DFT results

At the CHGNet 0.3.0 (machine-learned potential) level, the (001) surface of SnGeO4 (I41/a) (8.0 Å film) shows a surface formation energy of 0.3 J m⁻².